According to G0W0+BSE, rhombohedral CdY2SiO6 in R-3, no. 148 (constrained to the CdLa2SiO6 lattice) has a n(589 nm) with excitonic effects of 2.146.
According to hybrid DFT (HSE06), tetragonal MgHgSe2 in P-4m2, no. 115 (ε_biax = +2.4% in the (001) plane) has an atomic volume of 28.1 Å³ per atom.
According to vdW-DF3-opt2, ZrAg5 in Cmmm has a DOS within ~0.2 eV of EF of 0.739 states/eV per atom.
At the PBEsol+D3(BJ) level, orthorhombic BeCd3Te2Se2 in Cmm2, no. 35 shows a calculated VBM–CBM gap of 0.98 eV.